Q: What does HSE give for Rh₅Zn(101) surface (P4/mmm) (10.5 Å thick)?
A: The DOS within ~0.2 eV of EF is 0.809 states/eV per atom.